Computed values

| compound | space group | case | experimental value | functional | remark | result |
|---|---|---|---|---|---|---|
| AlPtO$_{4}$ | I4$_{1}$md | neutral Pt antisite on the Al site ($\mathrm{Pt_{Al}}$), 24 atoms/cell | - | HSE06 hybrid DFT | doubtful: the average over energy may be far from the value at the Fermi level itself, and can even change the other way | density of states within about 0.4 eV of the Fermi energy 0.329 states/eV per atom |
| Sn$_{3}$In$_{5}$Pt$_{4}$Rh$_{2}$ | Pm | - | - | GGA-PBEsol | - | density of states within about 0.4 eV of the Fermi energy 0.461 states/eV per atom; energy relative to the composition-weighted average of RhPt$_{2}$Sn$_{4}$ and RhPt$_{2}$In$_{4}$ in their R$\bar{3}$m forms -2.563 meV atom⁻¹ |
| Cu$_{3}$Sr$_{2}$Se$_{2}$O$_{2}$ | I4/mmm | neutral Cu monovacancy ($\mathrm{V_{Cu}}$) (4-fold site), 36 atoms/cell | - | HSE06 hybrid DFT | doubtful: a missing or small moment may come from starting with too little spin, or none | density of states within about 0.4 eV of the Fermi energy 0.176 states/eV per atom |
| MoP | P3m1 | Pt at the Mo position ($\mathrm{Pt_{Mo}}$), 1/18 substitution | - | rev-vdW-DF2 | - | density of states within about 0.4 eV of the Fermi energy 0.408 states/eV per atom |
| Ni$_{4}$Pt$_{3}$ | R3m | Pd at the Ni position ($\mathrm{Pd_{Ni}}$) (site 2 of 4), dopant: Pd, 25% | - | GGA-PBEsol | - | density of states within about 0.4 eV of the Fermi energy 1.441 states/eV per atom; spin polarisation in the vicinity of the Fermi level -45.70 %; net magnetic moment of the simulation cell (spin only) 3.448 Bohr magnetons; maximum local spin moment 0.864 Bohr magnetons |
| WMo2VS8 | P3m1 | neutral W-on-Mo antisite (site 1 of 2), 36-atom cell | - | r2SCAN+D3(BJ) | - | density of states within about 0.4 eV of the Fermi energy 0.104 states/eV per atom; spin polarisation in the vicinity of the Fermi level -49.35 %; net magnetic moment of the simulation cell (spin only) 2.89 Bohr magnetons; maximum local spin moment 0.947 Bohr magnetons |
| Ga$_{2}$NiCo$_{2}$IrFe$_{2}$ | P$\bar{4}$m2 | neutral Ir monovacancy ($\mathrm{V_{Ir}}$), 32 atoms/cell | - | AM05 | - | density of states within about 0.4 eV of the Fermi energy 0.762 states/eV per atom; spin polarisation in the vicinity of the Fermi level -41.14 %; net magnetic moment of the simulation cell (spin only) 32.64 Bohr magnetons; maximum local spin moment 2.733 Bohr magnetons |
| V3C2 | P4/mbm | - | - | r2SCAN meta-GGA | - | density of states within about 0.4 eV of the Fermi energy 0.483 states/eV per atom; VRH shear modulus G 182.2 GPa; Hill-averaged Young's modulus 454.8 GPa; stiffness matrix element C11 565.4 GPa; stiffness matrix element C12 161.5 GPa; stiffness matrix element C13 182.0 GPa |
| ZnAuZr$_{2}$ | I4/mmm | - | - | optB88-vdW | - | density of states within about 0.4 eV of the Fermi energy 0.959 states/eV per atom |
| TaHf$_{2}$S$_{4}$Se$_{2}$ | P$\bar{1}$ | Cl at the Se position ($\mathrm{Cl_{Se}}$), 1/8 substitution | - | r2SCAN+D3(BJ) | - | density of states within about 0.4 eV of the Fermi energy 0.285 states/eV per atom |
| MoW$_{6}$ | Fmmm | Ta at the Mo position ($\mathrm{Ta_{Mo}}$), dopant: Ta, 25% | - | r2SCAN meta-GGA | - | density of states within about 0.4 eV of the Fermi energy 0.415 states/eV per atom |
| Hf$_{5}$Te$_{8}$ | C2/m | - | - | r2SCAN+D3(BJ)-ATM+SOC | - | density of states within about 0.4 eV of the Fermi energy 0.458 states/eV per atom |
| hexagonal close-packed Ni | - | - | Ni (fcc, Fm-3m): ordered moment = 0.6 μB (for Ni, 0 K, neutron diffraction) | r2SCAN meta-GGA | - | density of states within about 0.4 eV of the Fermi energy 1.394 states/eV per atom; spin polarisation in the vicinity of the Fermi level -78.94 %; maximum local spin moment 0.782 Bohr magnetons |
| Ba$_{4}$O$_{3}$ | R$\bar{3}$m | - | - | r2SCAN+SOC | - | density of states within about 0.4 eV of the Fermi energy 0.388 states/eV per atom |
| Ta$_{2}$NbV$_{2}$C$_{5}$ | R$\bar{3}$m | - | - | r2SCAN+D3(BJ)+SOC | doubtful: the cells may differ in a second way, such as a distortion that only some of them made, so their differences needn't come from the stated change | density of states within about 0.4 eV of the Fermi energy 0.402 states/eV per atom |
| AgTeCl$_{2}$F$_{4}$ | I4/mmm | - | - | PBEsol+D3(BJ) | - | density of states within about 0.4 eV of the Fermi energy 0.156 states/eV per atom |